[r2SCAN meta-GGA] hexagonal Y₃Mg₃RhPtCu (P6̄, No. 174), (101̄0)-oriented surface, terminated by a half-occupied layer of Mg over Pt: work function Φ = 3.5 eV
[r²SCAN on a learned potential's paths] tetragonal Ba₈ZrTi₇O₂₄ (I4mm, No. 107), O vacancy (V_O) diffusion, ion charge: -2, path: the easiest: migration barrier E_m = 0.80 eV
[r²SCAN with HSE06 band edges] ferroelectric lithium niobate (R3c, No. 161), Ru_Nb (remark: further charges may be stable): ZPL position for hole capture by a center of charge -1 = 3.20 eV, relaxation energy for hole capture in charge state -1 = 0.77 eV, mean phonon energy ħω for hole capture at q = -1 = 82 meV, lower bound on the Huang–Rhys factor S for hole capture in charge state -1 = 9.5, classical activation barrier to radiationless hole capture at a centre of charge -1 = 1.90 eV, PL band maximum ħω_max for radiative capture of a VBM hole in charge state -1 = 2.42 eV
[r²SCAN+rVV10] 2H-tin disulfide, neutral V_S, S-rich conditions: unrelaxed defect formation energy = 2.68 eV, change in total magnetic moment = 0.0 Bohr magnetons